Simulation summary

| Compound | Symmetry | System | Functional | Remark | Result |
|---|---|---|---|---|---|
| Bi$_2$RhY | P4/nmm, no. 129 | neutral vacant Y site (VY), pure-element reservoirs, 32-atom supercell | r2SCAN | doubtful | defect formation enthalpy ΔH$_f$ 2.92 eV |
| ScMg$_7$ | I4/mmm, no. 139 | neutral Sc antisite on the Mg site (ScMg) (next to 10 Mg and 2 Sc), supercell size: 72 atoms | vdW-DF2 | - | average DOS within approximately ±0.4 eV of the Fermi level 0.603 states/eV per atom |
| SnNiSb | Pmn2$_1$, no. 31 | (100) surface, film 10.3 angstroms in thickness | LDA | - | electron work function 4.55 eV |
| Zr$_2$Hf | P6/mmm, no. 191 | - | LDA (VWN) | - | average DOS within approximately ±0.2 eV of the Fermi level 0.829 states/eV per atom; Fermi velocity averaged over the Fermi surface 3.556 10⁵ m/s |
| Cu2Sb-type MnAlGe | P4/nmm | Li substituting for Ge, 1 in 8 | PBEsol | - | average DOS within approximately ±0.4 eV of the Fermi level 0.427 states/eV per atom; spin polarisation near the Fermi level -21.79 %; M$_{tot}$ per cell 15.03 Bohr magnetons; maximum site-projected spin moment 1.968 Bohr magnetons |
| Al$_3$As$_2$Sb | Pmn2$_1$, no. 31 | - | LDA | - | reciprocal of the direction-averaged inverse hole effective mass 0.306 m_0 |
| Ga$_2$Cu$_4$MnTi | P4/mmm, no. 123 | Hf substituting for Ti (HfTi), substitution level 1/4 | r2SCAN | - | average DOS within approximately ±0.4 eV of the Fermi level 0.324 states/eV per atom; spin polarisation near the Fermi level 9.84 %; M$_{tot}$ per cell 16.47 Bohr magnetons; maximum site-projected spin moment 3.958 Bohr magnetons |
| Au$_4$Sr$_2$Ba$_2$AsP$_3$ | C2, no. 5 | - | r2SCAN | - | mean atomic volume 25.0 A^3/atom |
| GaAgMg$_2$Se$_4$ | I$\bar{4}$2m, no. 121 | - | SevenNet-l3i5 (machine-learned potential) | - | Hill-averaged shear modulus G$_H$ 15.21 GPa; polycrystalline Young's modulus (Hill) 41.04 GPa; single-crystal elastic constant C11 61.63 GPa; single-crystal elastic constant C12 38.55 GPa; single-crystal elastic constant C13 39.13 GPa; single-crystal elastic constant C33 52.68 GPa |
| InSnCrF6 | P3 | - | vdW-DF | - | mean atomic volume 17.9 A^3/atom |
| TiSi$_2$ | P3$_2$12, no. 153 | Ta substituting for Ti (TaTi), substitution level 1/9 | r2SCAN | - | average DOS within approximately ±0.4 eV of the Fermi level 0.354 states/eV per atom |
| Ti$_8$Si$_2$CN$_3$ | Cm, no. 8 | - | LDA | - | average DOS within approximately ±0.4 eV of the Fermi level 0.478 states/eV per atom; ΔE$_{mix}$ vs. Cmcm Ti$_4$SiN$_2$ and Cmcm Ti$_4$SiC$_2$ -6.797 meV atom⁻¹ |